Calculated properties

DFT (PBEsol) gives Li$_2$CdSiS$_4$ (I-4, #82) a direction-averaged hole mass m$_h$ (harmonic mean) of 1.268 m_0, a G$_{Hill}$ of 17.52 GPa, a VRH-averaged elastic modulus E of 46.27 GPa, an elastic tensor component C$_{11}$ of 58.92 GPa and an elastic tensor component C$_{12}$ of 29.93 GPa. HSE06 hybrid DFT predicts that a neutral niobium vacancy defect in K$_3$NbSe$_2$Te$_2$ (Fmm2, #42) (32-atom cell) has a theoretical maximum bandgap in the neighbourhood of the Fermi energy of 0.943 eV, a theoretical ε(lowest unoccupied) − ε(highest occupied) of 0.943 eV, a total spin moment m$_s$ of the cell of 1 μ_B and a highest spin moment of any atom of 0.246 μ_B.